Calculated properties

clean W(110) surface, (diisopropylamino)silane adsorbed on a full inhibitor layer of aniline (bound by aniline → C6H6N* + ½ H2; 2.7 per nm²), 1.48 nm² surface unit cell by r2SCAN+rVV10 (remark: the inhibitors move aside, over an unknown barrier) -> nearest-neighbor distance from the molecule's H to surface W 1.82 angstrom, nearest-neighbor distance from the molecule's Si to surface W 2.56 angstrom, h(Si) of the precursor above the uppermost heavy atom of the unperturbed layer -2.6 angstrom, Q_Bader(adsorbate) -0.55 e
amorphous WO3 with 4.1 OH per nm² (a model of tungsten's native oxide), carrying the product of O-H* + Ru(C6H6)(chd) → O-Ru(C6H6)(chd·H)*, reaction Ru(C6H6)(chd·H)* + H2 → Ru(chd·H)(H2)* + C6H6 (with the co-reactant's H-H bond parted), cell footprint 1.46 nm², gas pressure set to 10 Pa by transition-state theory on rev-vdW-DF2//r2SCAN+rVV10 (remark: not checked against measurements; a higher saddle may lie on the way; a lower path may exist; an unconfirmed saddle; one patch of a glass that a learned potential made; with estimated vibrations) -> log10(r_net / s⁻¹) per site at 150 °C, competing reactions neglected -0.2, log10(r_net / s⁻¹) per site at 250 °C, competing reactions neglected 0.7, log10(r_net / s⁻¹) per site at 350 °C, competing reactions neglected 1.3, log10(r_net / s⁻¹) per site at 450 °C, competing reactions neglected 1.7
bare TiN(100), reaction MoF6 → MoF5* + F* at a full inhibitor layer of acetic acid (bound by AcOH → C2H3O2* + ½ H2; 5.6 per nm²), 1.78 nm² cell, gas at 10 Pa by transition-state theory on rev-vdW-DF2//r2SCAN+rVV10 (remark: not checked against measurements; each molecule is taken to wait as the bound ion; from a constrained structure, not a true saddle; its electronic state is in doubt; the adsorbed precursor is ionized, so this holds only at about one per cell; the inhibitors move aside, over an unknown barrier; the top may be a constrained point on the way into the layer; with estimated vibrations) -> log10 of the rate constant from the adsorbed state in s⁻¹ at 400 °C -1.4
(NH2 + H)/Si(100)-(2×1) (1 NH2 and 1 H per dimer, all NH2 on the same side of the row), reaction Si-H* + RuO4 → Si-(RuO4·H)*, 1.18 nm² surface unit cell by optB88-vdW//r2SCAN+rVV10 (remark: not checked against measurements) -> reaction energy from the separated reactants to the adsorbed products, with the surface annealed -4.01 eV
clean Mo(110) surface, MoO2Cl2 adsorbed on a full inhibitor layer of benzenethiol (bound by PhSH → C6H5S* + ½ H2; 2.0 per nm²), less one molecule per cell,, 1.54 nm² surface unit cell by transition-state theory on optB88-vdW//r2SCAN+rVV10 (remark: not checked against measurements; with estimated vibrations) -> Arrhenius E_des for intact molecular desorption at 400 °C 4.22 eV, log10 of the rate constant for non-dissociative desorption in s⁻¹ at 250 °C -22.5, log10 of the rate constant for non-dissociative desorption in s⁻¹ at 400 °C -13.4, log10 of the rate constant for non-dissociative desorption in s⁻¹ at 550 °C -7.7
dried a-SiO2 with strained, exposed Si sites and 1.4 free OH/nm², bis(ethylcyclopentadienyl)ruthenium adsorbed on a full inhibitor layer of (dimethylamino)trimethylsilane (bound by SiMe3(NMe2) → SiC3H9* + C2H6N*; 0.7 per nm²), 1.45 nm² surface unit cell by transition-state theory on r2SCAN+rVV10 (remark: not checked against measurements; one patch of a glass that a learned potential made; the slab has a lower form; with estimated vibrations) -> Arrhenius E_des for intact molecular desorption at 250 °C 0.94 eV, lg(A/s⁻¹) for desorption of the undissociated molecule, T = 250 °C 18.2, log10 of the rate constant for non-dissociative desorption in s⁻¹ at 150 °C 7.1, log10 of the rate constant for non-dissociative desorption in s⁻¹ at 250 °C 9.2, log10 of the rate constant for non-dissociative desorption in s⁻¹ at 350 °C 10.7
bare TaN(100), cubic phase, distorted, pentakis(dimethylamido)tantalum adsorbed on a full inhibitor layer of bis(dimethylamino)dimethylsilane (bound by SiMe2(NMe2)2 → SiC4H12N* + C2H6N*; 1.3 per nm²), less one molecule per cell,, cell footprint 1.54 nm², gas pressure set to 10 Pa by transition-state theory on optB88-vdW//r2SCAN+rVV10 (remark: not checked against measurements; its electronic state is in doubt; the ideal slab's distortion is peculiar to this cell; with estimated vibrations) -> log10 of the equilibrium fractional coverage by the intact molecule at 250 °C, ignoring reactions -1.1
amorphous HfO2 with 6.7 OH per nm², reaction [C4H7O2]* + Hf(NMe2)4 → NMe2* + [C4H7O2]Hf(NMe2)3* (Hf(NMe2)4 = tetrakis(dimethylamido)hafnium) at a full inhibitor layer of butanoic acid (bound by nPrCOOH + OH* → C4H7O2* + H2O; 5.0 per nm²), less one molecule per cell,, 1.19 nm² cell, gas at 10 Pa by transition-state theory on HSE06-D3(BJ)//r2SCAN+rVV10 (remark: not checked against measurements; a higher saddle may lie on the way; from a constrained structure, not a true saddle; one patch of a glass that a learned potential made; with estimated vibrations) -> log10 of the rate constant from the adsorbed state in s⁻¹ at 250 °C -22.6